First-principles data

Within PET-MAD-S 1.6 (machine-learned potential), CdZrN2 (space group R-3m) (remark: without LO-TO splitting) is found to have a highest optical phonon frequency at Γ of 580 1/cm. Within PET-OMat-S (machine-learned potential), NaAg3I4 (space group P-43m) is found to have an atomic volume of 38.5 Å³ per atom. Within PBE+D3(BJ), SnGe3Si2N8 (space group Pm) is found to have an E_f of -0.32 eV per atom. CdHg4Te5 (space group R3m) was studied in PET-MAD-S 1.6+D3(BJ) (machine-learned potential), where its C44 equals 7.98 GPa.